{"compound": "ordered LiTa0.5Nb0.5O3", "space_group": "R-3", "method": "mBJ", "hole eff. mass (directional harmonic avg.) [m₀]": 2.314}
{"compound": "KSbCrO3", "space_group": "Imm2", "method": "DFT (PBE)", "remark": "doubtful: it includes the strain energy of another functional's geometry", "enthalpy of formation [eV atom⁻¹]": -1.11}